C3≡Si• center with its central Si replaced by P near the polar-face 4H-SiC/SiO$_2$ interface, 0.8 Å into the 4H-SiC from its (0001) silicon-face interface with SiO$_2$ (interface 1)
functional: TASK
remark: one site in one model; one charge is only metastable; the same calculation in HSE06 missed its lab check
transition level above valence band of 4H-SiC (+2/+1): -0.25 eV